When Cmc21 Mg2PN3(100) on Pca21 Bi2MoO6(120) is calculated with r2SCAN+rVV10, the work of interfacial separation is 1.19 J/m2, the smallest cross-interface atomic separation is 1.90 angstrom and the interface dipole potential is -1.62 eV.
When a B1 MgO(100)/cubic AlAs(110) junction is calculated with r2SCAN+rVV10, the work of interfacial separation is 0.53 J/m2, the smallest cross-interface atomic separation is 1.88 angstrom and the interface dipole potential is -2.23 eV.
When a cubic Sc2O3(100)/cubic Tl2PtCl6(100) junction is calculated with r2SCAN+rVV10, the work of interfacial separation is 0.93 J/m2, the smallest cross-interface atomic separation is 2.28 angstrom and the interface dipole potential is -0.76 eV.
When a hexagonal TlInS2(10-10)/orthorhombic antiperovskite Ba3GeO(010) junction is calculated with r2SCAN+rVV10, the work of interfacial separation is 1.12 J/m2, the smallest cross-interface atomic separation is 2.14 angstrom and the interface dipole potential is 1.75 eV.